Relaxed structures from a DFT study of W on Ga's site in Ga7AlAs8 (F-43m)

They can include metastable forms and reference structures, such as a clean host or a free molecule. Learned potentials proposed many of the starting structures, and made any amorphous part.

A periodic cell (Al4As32Ga27W, charge +3), relaxed in r2SCAN with forces of up to 0.12 eV/Å left:
64
Lattice="0 11.3396 0 -11.3396 0 0 0 0 11.3396" pbc="T T T"
Ga -5.663 5.676 0.001
Al -0.013 5.666 0.009
Ga -2.867 8.472 0.046
Al -5.674 11.327 0.009
W -0.04 11.302 0.032
Ga -8.443 2.897 0.073
As -7.068 1.415 1.42
As -1.401 1.43 1.396
As -9.925 4.272 1.42
As -4.251 4.253 1.423
As -7.087 7.089 1.423
As -1.426 7.068 1.42
As -9.911 9.939 1.396
As -4.272 9.914 1.419
Ga -5.666 2.852 2.838
Ga -8.487 5.673 2.838
Ga -2.848 5.676 2.846
Ga -5.664 8.492 2.846
Ga -8.464 0.065 2.879
Ga -11.275 2.876 2.88
Ga -0.052 8.471 2.862
Ga -2.868 11.289 2.86
As -4.25 1.427 4.248
As -7.084 4.255 4.248
As -1.425 4.251 4.247
As -9.912 7.089 4.247
As -7.089 9.914 4.247
As -9.934 1.406 4.277
As -4.266 7.074 4.262
As -1.425 9.915 4.265
Ga -8.495 2.845 5.652
Ga -2.84 2.852 5.664
Al -5.677 5.663 5.673
Ga -0.005 5.677 5.66
Ga -8.489 8.499 5.664
Ga -2.847 8.492 5.66
Ga -5.663 11.335 5.66
Al -0.013 11.326 5.668
As -7.091 1.433 7.086
As -1.422 1.413 7.064
As -9.907 4.248 7.086
As -4.253 4.254 7.08
As -7.086 7.087 7.08
As -1.427 7.088 7.084
As -9.926 9.918 7.064
As -4.251 9.913 7.083
Ga -0.075 2.896 8.439
Ga -8.442 11.265 8.439
Ga -2.885 0.064 8.46
Ga -5.658 2.845 8.492
Ga -8.496 5.682 8.491
Ga -2.843 5.671 8.484
Ga -11.276 8.455 8.46
Ga -5.668 8.498 8.483
As -4.282 1.406 9.93
As -7.091 4.249 9.902
As -1.423 4.272 9.921
As -9.934 7.058 9.929
As -4.252 7.088 9.908
As -7.068 9.916 9.921
As -1.403 9.937 9.903
As -10.011 1.33 10.007
Ga -2.885 2.876 11.271
Ga -8.465 8.455 11.272

A periodic cell (Al4As32Ga27W, charge +1, atomic moments summing to 1.7 μB), relaxed in r2SCAN with forces of up to 0.12 eV/Å left:
64
Lattice="0 11.3396 0 -11.3396 0 0 0 0 11.3396" pbc="T T T"
Ga -8.489 2.851 0.019
Al -0.008 5.663 0.004
Ga -2.859 8.481 0.016
Al -5.677 11.332 0.004
W -0.026 11.314 0.021
As -7.078 1.422 1.414
As -1.429 1.437 1.423
As -9.918 4.262 1.414
As -4.252 4.254 1.417
As -7.086 7.088 1.417
As -1.42 7.079 1.416
As -9.902 9.911 1.423
As -4.261 9.92 1.415
Ga -5.669 2.84 2.833
Ga -8.499 5.671 2.833
Ga -2.841 5.676 2.837
Ga -5.664 8.499 2.837
Ga -8.485 0.037 2.853
Ga -11.303 2.855 2.853
Ga -0.02 8.481 2.854
Ga -2.859 11.32 2.854
As -7.086 4.254 4.248
As -1.421 4.254 4.248
As -7.086 9.918 4.248
As -9.928 1.412 4.269
As -4.258 1.423 4.255
As -9.917 7.082 4.254
As -4.263 7.077 4.258
As -1.42 9.92 4.256
Ga -5.674 0.002 5.67
Ga -8.5 2.839 5.664
Ga -2.836 2.841 5.666
Ga -11.338 5.666 5.67
Al -5.677 5.663 5.672
Ga -8.5 8.503 5.666
Ga -2.841 8.499 5.659
Al -0.008 11.332 5.672
As -7.089 1.425 7.086
As -1.417 1.421 7.074
As -9.915 4.251 7.086
As -4.253 4.253 7.082
As -7.086 7.087 7.082
As -1.422 7.087 7.081
As -9.918 9.922 7.074
As -4.253 9.918 7.081
Ga -2.857 0.036 8.48
Ga -5.667 2.84 8.497
Ga -0.022 2.852 8.484
Ga -8.5 5.672 8.497
Ga -2.838 5.67 8.495
Ga -11.304 8.483 8.48
Ga -5.67 8.502 8.495
Ga -8.488 11.318 8.484
As -9.943 1.397 9.938
As -4.273 1.41 9.924
As -7.09 4.25 9.912
As -1.418 4.262 9.913
As -9.929 7.067 9.924
As -4.258 7.082 9.914
As -7.078 9.922 9.913
As -1.43 9.91 9.898
Ga -2.858 2.855 11.297
Ga -5.674 5.666 11.334
Ga -8.485 8.482 11.297

A periodic cell (Al4As32Ga27W, charge -1), relaxed in r2SCAN with forces of up to 0.15 eV/Å left:
64
Lattice="0 11.3396 0 -11.3396 0 0 0 0 11.3396" pbc="T T T"
As -7.078 1.412 1.411
As -1.395 1.383 1.393
As -9.912 4.248 1.415
As -4.247 4.252 1.407
As -7.071 7.078 1.407
As -1.409 7.073 1.41
As -9.939 9.933 1.39
As -4.253 9.913 1.412
Ga -11.338 2.819 2.833
Ga -5.665 2.831 2.821
Ga -8.495 5.664 2.824
Ga -2.828 5.669 2.828
Ga -11.329 8.495 2.83
Ga -5.658 8.497 2.831
Ga -8.505 11.328 2.832
Ga -2.833 11.335 2.833
As -4.246 1.422 4.245
As -7.079 4.246 4.245
As -1.408 4.252 4.247
As -9.908 7.08 4.246
As -7.073 9.92 4.249
As -9.92 1.405 4.26
As -4.252 7.072 4.253
As -1.412 9.912 4.253
Ga -8.501 2.827 5.657
Ga -2.822 2.829 5.665
Ga -11.331 5.666 5.657
Al -5.669 5.659 5.668
Ga -8.496 8.504 5.662
Ga -2.831 8.497 5.658
Al -11.336 11.325 5.672
Ga -5.659 11.337 5.658
As -7.07 1.418 7.07
As -1.41 1.412 7.078
As -4.245 4.246 7.078
As -9.911 4.255 7.071
As -7.081 7.083 7.08
As -1.408 7.076 7.071
As -9.911 9.911 7.08
As -4.25 9.92 7.072
Ga -8.488 -0.001 8.488
Ga -11.329 2.838 8.489
Ga -5.657 2.827 8.5
Ga -8.499 5.668 8.499
Ga -2.825 5.664 8.495
Ga -5.663 8.503 8.496
Ga 0.001 8.492 8.504
Ga -2.833 11.328 8.504
As -9.915 1.41 9.915
As -4.261 1.403 9.92
As -1.416 4.248 9.911
As -7.071 4.254 9.91
As -9.921 7.066 9.919
As -4.247 7.08 9.909
As -7.08 9.911 9.91
As -1.392 9.933 9.939
Ga -8.489 2.838 11.329
Ga -2.834 2.819 11.336
Al -11.336 5.652 11.336
Ga -5.659 5.666 11.331
Ga -8.504 8.491 11.337
Ga -2.831 8.495 11.329
W -11.332 11.336 11.33
Al -5.673 11.325 11.335

A periodic cell (Al4As32Ga27W, charge -1, atomic moments summing to 1.5 μB), relaxed in r2SCAN with forces of up to 0.14 eV/Å left:
64
Lattice="0 11.3396 0 -11.3396 0 0 0 0 11.3396" pbc="T T T"
Ga -2.837 2.804 0.029
Ga -8.485 2.86 0
Al -0.014 5.66 0.004
Ga -8.534 8.5 0.027
Al -5.681 11.325 0.002
As -1.38 1.346 1.396
As -7.086 1.418 1.415
As -9.923 4.255 1.419
As -4.257 4.261 1.415
As -7.08 7.078 1.415
As -1.42 7.09 1.416
As -4.256 9.919 1.417
As -9.99 9.956 1.404
Ga -8.518 0 2.827
Ga -2.839 0 2.838
Ga -5.672 2.838 2.833
Ga -0.005 2.818 2.828
Ga -8.502 5.666 2.836
Ga -2.838 5.678 2.832
Ga -11.336 8.498 2.842
Ga -5.667 8.501 2.833
As -1.418 4.256 4.246
As -7.087 9.922 4.246
As -9.928 1.408 4.263
As -4.258 1.426 4.252
As -7.091 4.247 4.254
As -9.914 7.078 4.256
As -4.263 7.078 4.261
As -1.424 9.915 4.255
Ga -5.666 0.005 5.66
Ga -8.51 2.83 5.668
Ga -2.835 2.834 5.666
Ga -11.335 5.671 5.661
Al -5.679 5.662 5.675
Ga -8.508 8.505 5.668
Ga -2.838 8.501 5.671
Al -0.009 11.329 5.674
As -7.076 1.421 7.074
As -1.417 1.419 7.087
As -4.254 4.247 7.084
As -9.918 4.264 7.075
As -7.091 7.089 7.084
As -1.418 7.078 7.084
As -9.924 9.919 7.09
As -4.257 9.923 7.086
Ga -2.84 0.005 8.512
Ga -5.668 2.833 8.505
Ga -0.01 2.869 8.487
Ga -8.506 5.673 8.504
Ga -2.841 5.662 8.505
Ga -5.677 8.502 8.507
Ga -0.004 8.498 8.515
Ga -8.474 11.329 8.483
As -4.271 1.407 9.925
As -9.859 1.481 9.852
As -1.436 4.246 9.929
As -7.077 4.264 9.913
As -9.932 7.067 9.926
As -4.27 7.069 9.909
As -7.097 9.906 9.928
As -1.424 9.925 9.967
W -11.289 0.044 11.257
Ga -5.671 5.668 11.335
Ga -2.856 8.487 11.331

A periodic cell (Al4As32Ga27W, charge -3), relaxed in r2SCAN with forces of up to 0.20 eV/Å left:
64
Lattice="0 11.3396 0 -11.3396 0 0 0 0 11.3396" pbc="T T T"
Ga -2.83 2.777 0.05
Ga -8.486 2.854 0.033
Al -0.015 5.658 0.009
Al -5.682 11.325 0.009
Ga -8.563 8.509 0.05
As -1.341 1.291 1.338
As -10.048 9.999 1.339
As -7.096 1.401 1.437
As -9.94 4.244 1.437
As -4.26 4.262 1.409
As -7.078 7.08 1.409
As -1.423 7.093 1.418
As -4.247 9.917 1.418
Ga -2.822 0.027 2.818
Ga -5.68 2.831 2.835
Ga -0.053 2.778 2.827
Ga -8.509 5.66 2.835
Ga -2.836 5.666 2.833
Ga -11.312 8.518 2.818
Ga -5.673 8.504 2.833
Ga -8.561 11.287 2.827
As -4.253 1.438 4.249
As -9.902 7.087 4.249
As -1.423 9.916 4.244
As -9.932 1.408 4.27
As -7.097 4.243 4.257
As -1.412 4.262 4.257
As -4.262 7.078 4.258
As -7.078 9.928 4.257
Ga -5.659 0.007 5.656
Ga -8.519 2.821 5.677
Ga -2.84 2.831 5.675
Ga -11.333 5.681 5.656
Al -5.68 5.66 5.675
Ga -8.509 8.5 5.676
Ga -2.837 8.503 5.669
Al -0.014 11.326 5.676
As -7.075 1.409 7.072
As -1.443 1.399 7.091
As -4.261 4.244 7.092
As -9.93 4.265 7.072
As -7.096 7.078 7.091
As -1.412 7.08 7.075
As -9.941 9.897 7.091
As -4.26 9.927 7.074
Ga -5.68 2.822 8.515
Ga -0.041 2.854 8.478
Ga -8.518 5.659 8.515
Ga -2.84 5.66 8.504
Ga -5.681 8.5 8.504
Ga -8.486 11.299 8.479
Ga -0.053 8.509 8.56
Ga -2.832 11.287 8.559
As -9.79 1.55 9.781
As -4.275 1.408 9.929
As -1.442 4.243 9.935
As -7.075 4.264 9.927
As -9.932 7.065 9.929
As -4.253 7.087 9.896
As -7.097 9.897 9.935
As -1.342 10 10.044
W -11.2 0.139 11.194
Ga -5.659 5.681 11.33
Ga -2.821 8.518 11.306

A periodic cell (Al4As32Ga27W, charge -2, atomic moments summing to 0.7 μB), relaxed in r2SCAN with forces of up to 0.16 eV/Å left:
64
Lattice="0 11.3396 0 -11.3396 0 0 0 0 11.3396" pbc="T T T"
Ga -2.837 2.799 0.024
Ga -8.489 2.851 0.001
Al -0.013 5.656 0.008
Ga -8.541 8.503 0.024
Al -5.684 11.327 0.008
As -1.378 1.34 1.373
As -7.096 1.411 1.425
As -9.928 4.244 1.425
As -4.258 4.259 1.408
As -7.081 7.082 1.408
As -1.422 7.087 1.418
As -4.253 9.918 1.418
As -10 9.962 1.373
Ga -2.833 0.013 2.829
Ga -5.675 2.833 2.83
Ga -0.029 2.799 2.833
Ga -8.506 5.664 2.83
Ga -2.835 5.669 2.832
Ga -11.327 8.507 2.829
Ga -5.671 8.505 2.832
Ga -8.541 11.311 2.833
As -1.423 9.917 4.248
As -9.933 1.407 4.271
As -4.256 1.432 4.253
As -7.091 4.249 4.251
As -1.412 4.259 4.255
As -9.908 7.084 4.252
As -4.259 7.081 4.254
As -7.081 9.928 4.255
Ga -5.663 0.006 5.659
Ga -8.512 2.828 5.665
Ga -2.835 2.834 5.673
Ga -11.334 5.676 5.659
Al -5.676 5.664 5.671
Ga -8.506 8.505 5.672
Ga -2.836 8.504 5.667
Al -0.013 11.327 5.679
As -7.075 1.421 7.071
As -1.43 1.411 7.091
As -4.257 4.25 7.087
As -9.919 4.265 7.071
As -7.09 7.083 7.087
As -1.412 7.081 7.076
As -9.929 9.91 7.091
As -4.259 9.928 7.076
Ga -5.669 2.827 8.509
Ga -0.006 2.851 8.483
Ga -8.512 5.67 8.509
Ga -2.835 5.664 8.502
Ga -5.675 8.505 8.502
Ga -0.03 8.503 8.536
Ga -8.489 11.334 8.483
Ga -2.837 11.31 8.536
As -4.274 1.406 9.928
As -9.864 1.476 9.857
As -1.43 4.244 9.924
As -7.075 4.264 9.916
As -9.934 7.066 9.928
As -4.256 7.083 9.904
As -7.096 9.91 9.924
As -1.377 9.963 9.996
W -11.279 0.061 11.275
Ga -5.664 5.676 11.331
Ga -2.832 8.508 11.322

A periodic cell (Al4As32Ga27W, atomic moments summing to 0.9 μB), relaxed in r2SCAN with forces of up to 0.13 eV/Å left:
64
Lattice="0 11.3396 0 -11.3396 0 0 0 0 11.3396" pbc="T T T"
Ga -2.845 2.835 0
Al -0.007 5.66 0
Ga -8.504 8.495 0
Ga -2.856 8.484 0.001
Al -5.68 11.333 0
As -7.079 1.424 1.413
As -1.398 1.413 1.419
As -9.915 4.26 1.413
As -4.258 4.26 1.414
As -7.079 7.082 1.414
As -1.422 7.077 1.413
As -9.928 9.942 1.417
As -4.264 9.919 1.414
Ga -8.491 0.02 2.845
Ga -11.319 2.849 2.846
Ga -5.669 2.841 2.83
Ga -8.499 5.671 2.83
Ga -2.843 5.677 2.834
Ga -5.663 8.497 2.834
Ga -0.012 8.493 2.838
Ga -2.847 11.328 2.839
As -4.254 1.421 4.247
As -7.089 4.251 4.25
As -1.422 4.258 4.249
As -9.919 7.086 4.246
As -7.081 9.918 4.249
As -9.931 1.408 4.261
As -4.262 7.078 4.262
As -1.42 9.92 4.254
Ga -5.668 0.002 5.665
Ga -8.508 2.832 5.661
Ga -2.832 2.834 5.665
Ga -11.338 5.671 5.665
Al -5.678 5.662 5.673
Ga -8.505 8.508 5.665
Ga -2.838 8.502 5.662
Al -0.007 11.332 5.674
As -7.085 1.422 7.079
As -1.416 1.42 7.083
As -9.918 4.255 7.08
As -4.251 4.25 7.081
As -7.09 7.089 7.081
As -1.421 7.084 7.083
As -9.919 9.924 7.083
As -4.256 9.919 7.083
Ga -2.854 0.021 8.495
Ga -5.668 2.838 8.499
Ga -0.01 2.851 8.494
Ga -8.502 5.672 8.499
Ga -2.836 5.666 8.501
Ga -11.317 8.485 8.494
Ga -5.673 8.503 8.501
Ga -8.488 11.331 8.495
As -9.933 1.407 9.93
As -4.271 1.416 9.926
As -7.081 4.258 9.914
As -1.426 4.254 9.92
As -9.923 7.069 9.926
As -4.262 7.078 9.912
As -7.085 9.914 9.919
As -1.43 9.908 9.914
Ga -8.493 2.846 11.337
Ga -5.672 5.668 11.336
W -0.024 11.318 11.332

A periodic cell (Al4As32Ga27W, atomic moments summing to 2.4 μB), relaxed in r2SCAN with forces of up to 0.12 eV/Å left:
64
Lattice="0 11.3396 0 -11.3396 0 0 0 0 11.3396" pbc="T T T"
Ga -8.478 2.862 0.002
Al -0.01 5.663 0.006
Ga -2.859 8.481 0.007
Al -5.677 11.329 0.005
As -7.086 1.419 1.414
As -1.43 1.382 1.426
As -9.921 4.253 1.414
As -4.255 4.25 1.417
As -7.09 7.085 1.417
As -1.423 7.081 1.419
As -9.958 9.91 1.426
As -4.259 9.917 1.419
Ga -8.506 0.012 2.837
Ga -11.328 2.834 2.838
Ga -5.672 2.833 2.837
Ga -8.507 5.667 2.837
Ga -2.84 5.671 2.836
Ga -5.669 8.5 2.836
Ga -0.011 8.481 2.854
Ga -2.859 11.328 2.854
As -7.089 4.251 4.248
As -9.93 1.41 4.265
As -4.265 1.421 4.262
As -1.422 4.251 4.251
As -9.919 7.075 4.262
As -4.264 7.076 4.259
As -7.089 9.919 4.251
As -1.424 9.916 4.254
Ga -5.671 0.004 5.667
Ga -8.504 2.836 5.663
Ga -2.841 2.834 5.669
Ga -11.336 5.669 5.667
Al -5.678 5.662 5.673
Ga -8.505 8.499 5.669
Ga -2.84 8.499 5.664
Al -0.011 11.329 5.671
As -7.077 1.425 7.073
As -1.419 1.418 7.082
As -9.915 4.263 7.073
As -4.253 4.252 7.084
As -7.088 7.087 7.085
As -1.421 7.085 7.085
As -9.922 9.921 7.082
As -4.255 9.919 7.085
Ga -2.842 0.012 8.502
Ga -5.668 2.837 8.5
Ga -0.006 2.863 8.471
Ga -8.503 5.672 8.5
Ga -2.84 5.667 8.501
Ga -11.328 8.498 8.502
Ga -5.672 8.499 8.502
Ga -8.477 11.334 8.471
As -4.269 1.41 9.926
As -9.867 1.473 9.86
As -7.078 4.262 9.912
As -1.418 4.253 9.916
As -9.93 7.071 9.926
As -4.265 7.074 9.914
As -7.087 9.921 9.916
As -1.43 9.91 9.954
W -11.304 0.036 11.3
Ga -2.841 2.834 11.324
Ga -5.671 5.669 11.333
Ga -8.506 8.499 11.324

A periodic cell (Al4As32Ga27W, charge +2, atomic moments summing to 0.9 μB), relaxed in r2SCAN with forces of up to 0.16 eV/Å left:
64
Lattice="0 11.3396 0 -11.3396 0 0 0 0 11.3396" pbc="T T T"
Ga -8.475 2.87 0.039
Al -0.011 5.668 0.003
Ga -2.876 8.464 0.022
Al -5.673 11.331 0.001
W -0.035 11.309 0.017
As -7.069 1.423 1.411
As -1.42 1.441 1.388
As -9.918 4.276 1.413
As -4.254 4.256 1.413
As -7.08 7.088 1.412
As -1.423 7.078 1.415
As -9.879 9.935 1.381
As -4.261 9.919 1.413
Ga -5.666 2.849 2.833
Ga -8.489 5.676 2.83
Ga -2.845 5.675 2.836
Ga -5.661 8.497 2.835
Ga -0.03 8.491 2.841
Ga -2.858 11.31 2.849
Ga -8.471 0.058 2.858
Ga -11.281 2.866 2.854
As -4.253 1.426 4.245
As -7.085 4.257 4.246
As -1.418 4.251 4.238
As -9.912 7.092 4.24
As -7.083 9.922 4.239
As -9.932 1.408 4.265
As -4.258 7.081 4.256
As -1.427 9.914 4.253
Ga -8.5 2.84 5.646
Ga -5.67 0.004 5.664
Ga -2.836 2.848 5.658
Ga -11.337 5.673 5.66
Al -5.673 5.667 5.665
Ga -8.491 8.506 5.656
Ga -2.844 8.497 5.664
Al -0.013 11.326 5.658
As -7.095 1.433 7.085
As -1.415 1.418 7.057
As -9.904 4.244 7.086
As -4.253 4.255 7.074
As -7.087 7.087 7.072
As -1.42 7.089 7.086
As -9.922 9.921 7.055
As -4.254 9.92 7.085
Ga -2.864 0.056 8.466
Ga -5.665 2.846 8.489
Ga -0.043 2.862 8.456
Ga -8.496 5.678 8.491
Ga -2.841 5.669 8.487
Ga -11.282 8.477 8.468
Ga -5.672 8.498 8.485
Ga -8.479 11.294 8.452
As -4.275 1.411 9.921
As -7.094 4.247 9.906
As -1.412 4.265 9.909
As -9.93 7.065 9.923
As -4.266 7.076 9.908
As -7.075 9.927 9.909
As -1.434 9.913 9.923
As -9.947 1.37 9.993
Ga -2.87 2.872 11.278
Ga -5.677 5.662 11.33
Ga -8.467 8.469 11.277

A periodic cell (Al4As32Ga27W, charge +3), relaxed in r2SCAN with forces of up to 0.11 eV/Å left:
64
Lattice="0 11.3396 0 -11.3396 0 0 0 0 11.3396" pbc="T T T"
As -7.061 1.417 1.416
As -1.4 1.442 1.404
As -4.266 4.251 1.417
As -7.089 7.088 1.394
As -1.411 7.11 1.412
As -9.922 9.901 1.417
As -4.246 9.927 1.403
As -9.993 4.169 1.5
Ga -5.664 2.835 2.834
Ga -2.878 5.729 2.768
Ga -5.656 8.512 2.834
Ga -0.007 8.513 2.835
Ga -8.455 11.295 2.769
W -0.033 2.801 2.869
Ga -8.439 5.736 2.905
Ga -2.864 11.306 2.883
As -9.913 1.436 4.233
As -1.397 4.262 4.226
As -4.272 1.413 4.253
As -7.062 4.253 4.25
As -9.925 7.114 4.251
As -4.254 7.086 4.262
As -7.085 9.921 4.258
As -1.417 9.908 4.257
Ga -2.864 2.783 5.699
Ga -8.454 2.9 5.711
Ga -11.275 5.717 5.712
Al -5.667 5.684 5.679
Ga -8.488 8.511 5.679
Ga -2.843 8.508 5.673
Ga -5.667 11.33 5.678
Al -0.037 11.308 5.699
As -7.085 1.411 7.085
As -1.416 1.411 7.099
As -9.923 4.251 7.105
As -4.244 4.264 7.079
As -7.08 7.095 7.085
As -1.423 7.089 7.083
As -9.913 9.921 7.088
As -4.256 9.918 7.088
Ga -5.655 2.834 8.496
Ga -0.007 2.833 8.495
Ga -8.495 5.696 8.496
Ga -2.836 5.684 8.498
Ga -11.334 8.507 8.503
Ga -5.668 8.507 8.501
Ga -8.488 11.33 8.496
Ga -2.843 11.334 8.498
As -9.925 1.417 9.895
As -4.254 1.405 9.92
As -7.089 4.273 9.92
As -1.411 4.255 9.897
As -9.92 7.071 9.935
As -4.249 7.093 9.914
As -7.082 9.922 9.912
As -1.423 9.926 9.918
Ga -8.438 2.763 11.272
Ga -2.88 2.9 11.277
Ga -5.657 5.684 11.324
Al -0.054 5.698 11.309
Ga -8.496 8.51 11.311
Ga -2.836 8.51 11.323
Ga -11.275 11.296 11.293
Al -5.668 11.329 11.322

A periodic cell (Al4As32Ga27W, charge +1, atomic moments summing to 1.7 μB), relaxed in r2SCAN with forces of up to 0.12 eV/Å left:
64
Lattice="0 11.3396 0 -11.3396 0 0 0 0 11.3396" pbc="T T T"
As -7.072 1.422 1.407
As -1.426 1.41 1.395
As -9.939 4.239 1.43
As -4.256 4.255 1.411
As -7.085 7.09 1.406
As -1.412 7.102 1.408
As -9.916 9.914 1.413
As -4.253 9.921 1.408
Ga -5.666 2.838 2.83
Ga -2.852 5.701 2.799
Ga -11.337 8.508 2.832
Ga -5.665 8.503 2.83
Ga -8.476 11.326 2.798
Ga -2.855 11.318 2.85
W -0.016 2.809 2.857
Ga -8.484 5.69 2.85
As -4.259 1.418 4.25
As -7.073 4.261 4.246
As -9.915 7.099 4.249
As -1.414 9.917 4.25
As -9.905 1.401 4.268
As -1.425 4.272 4.256
As -4.254 7.087 4.258
As -7.081 9.922 4.252
Ga -2.856 2.818 5.689
Ga -8.476 2.869 5.683
Ga -11.305 5.692 5.685
Al -5.669 5.673 5.673
Ga -8.496 8.508 5.671
Ga -2.835 8.509 5.666
Ga -5.664 11.337 5.67
Al -0.018 11.31 5.697
As -7.081 1.414 7.085
As -1.414 1.418 7.09
As -9.916 4.255 7.095
As -4.253 4.261 7.087
As -7.082 7.09 7.085
As -1.417 7.092 7.083
As -9.913 9.915 7.092
As -4.25 9.922 7.086
Ga -2.835 0.003 8.498
Ga -11.338 2.836 8.5
Ga -5.665 2.838 8.505
Ga -8.497 5.682 8.504
Ga -2.834 5.677 8.498
Ga -11.33 8.501 8.508
Ga -5.667 8.507 8.5
Ga -8.497 11.336 8.5
As -9.915 1.419 9.909
As -4.255 1.409 9.92
As -7.084 4.262 9.919
As -1.412 4.261 9.906
As -9.92 7.08 9.927
As -4.25 7.09 9.918
As -7.082 9.922 9.916
As -1.418 9.924 9.916
Ga -8.484 2.819 11.318
Ga -2.851 2.867 11.304
Ga -5.667 5.677 11.331
Al -0.022 5.681 11.327
Ga -8.498 8.504 11.325
Ga -2.834 8.51 11.332
Ga -11.305 11.322 11.315
Al -5.67 11.334 11.334

A periodic cell (Al4As32Ga27W, charge -1), relaxed in r2SCAN with forces of up to 0.19 eV/Å left:
64
Lattice="0 11.3396 0 -11.3396 0 0 0 0 11.3396" pbc="T T T"
Al -5.671 0.002 -0.001
Ga -2.839 2.825 0.001
Ga -0.014 11.334 0.008
As -7.082 1.415 1.41
As -1.395 1.443 1.443
As -9.916 4.263 1.406
As -4.258 4.257 1.412
As -7.074 7.1 1.411
As -1.417 7.087 1.412
As -9.914 9.916 1.413
As -4.248 9.926 1.403
Ga -2.837 0.004 2.824
W -11.324 2.833 2.829
Ga -5.673 2.838 2.83
Ga -8.492 5.682 2.827
Ga -2.837 5.666 2.843
Ga -11.333 8.502 2.831
Ga -5.656 8.51 2.83
Ga -8.505 11.338 2.841
As -9.944 1.422 4.248
As -1.392 4.222 4.223
As -7.077 9.916 4.246
As -1.417 9.919 4.249
As -4.261 1.416 4.252
As -7.083 4.258 4.253
As -9.92 7.084 4.256
As -4.258 7.09 4.253
Ga -5.669 0 5.668
Ga -8.503 2.827 5.672
Ga -2.837 2.844 5.664
Al -5.67 5.668 5.665
Ga -0.015 5.661 5.674
Ga -8.503 8.504 5.662
Ga -2.832 8.506 5.664
Al -0.004 11.329 5.678
As -7.076 1.42 7.093
As -1.416 1.419 7.087
As -9.915 4.255 7.091
As -4.248 4.265 7.081
As -7.083 7.088 7.082
As -1.412 7.099 7.092
As -9.914 9.925 7.083
As -4.25 9.923 7.084
Ga -8.504 0.006 8.504
Ga -2.832 0.005 8.5
Ga -11.334 2.837 8.506
Ga -5.656 2.838 8.498
Ga -8.503 5.675 8.5
Ga -2.828 5.671 8.502
Ga -11.332 8.51 8.499
Ga -5.667 8.506 8.502
As -9.92 1.413 9.924
As -4.258 1.414 9.917
As -7.075 4.257 9.908
As -1.417 4.256 9.92
As -9.923 7.09 9.916
As -4.249 7.087 9.921
As -7.083 9.925 9.919
As -1.412 9.918 9.91
Ga -8.493 2.841 11.327
Ga -5.669 5.67 11.337
Al 0 5.677 11.331
Ga -8.502 8.506 11.332
Ga -2.828 8.506 11.336

A periodic cell (Al4As32Ga27W, charge -1, atomic moments summing to 1.5 μB), relaxed in r2SCAN with forces of up to 0.12 eV/Å left:
64
Lattice="0 11.3396 0 -11.3396 0 0 0 0 11.3396" pbc="T T T"
Ga -11.333 0.002 0.004
Ga -2.837 2.812 0.008
Ga -2.831 8.502 0.006
Al -5.68 11.329 0.004
As -9.849 4.327 1.34
As -7.084 1.407 1.422
As -4.257 4.256 1.411
As -7.07 7.103 1.409
As -1.42 7.081 1.42
As -9.916 9.919 1.413
As -4.259 9.915 1.404
As -1.389 1.423 1.466
Ga -5.666 2.834 2.833
W -11.287 2.905 2.761
Ga -8.465 5.686 2.835
Ga -5.66 8.509 2.83
Ga 0 8.506 2.83
Ga -2.839 11.329 2.822
Ga -8.525 0.011 2.863
Ga -2.837 5.658 2.857
As -10.005 1.435 4.235
As -1.387 4.201 4.245
As -9.915 7.085 4.245
As -7.075 9.921 4.248
As -4.245 1.417 4.252
As -7.084 4.247 4.26
As -4.27 7.085 4.258
As -1.421 9.917 4.253
Ga -5.662 0.001 5.666
Ga -8.522 2.806 5.658
Ga -2.839 2.846 5.678
Ga -11.333 5.664 5.666
Al -5.68 5.663 5.678
Ga -8.503 8.508 5.664
Ga -2.838 8.498 5.663
Al -0.015 11.331 5.676
As -7.074 1.418 7.087
As -1.421 1.415 7.09
As -9.916 4.255 7.088
As -4.259 4.264 7.092
As -7.09 7.09 7.086
As -1.415 7.088 7.084
As -9.917 9.926 7.081
As -4.25 9.921 7.087
Ga -8.503 0.003 8.499
Ga -2.837 0.005 8.51
Ga -5.66 2.84 8.498
Ga 0 2.837 8.502
Ga -8.506 5.674 8.507
Ga -2.831 5.663 8.505
Ga -11.329 8.512 8.496
Ga -5.668 8.503 8.504
As -9.914 1.423 9.923
As -4.27 1.41 9.923
As -1.42 4.248 9.925
As -7.069 4.26 9.905
As -9.928 7.093 9.914
As -4.244 7.087 9.922
As -7.091 9.921 9.917
As -1.415 9.923 9.92
Ga -8.463 2.833 11.321
Ga -5.667 5.673 11.336
Al -0.012 5.687 11.32
Ga -8.506 8.5 11.333
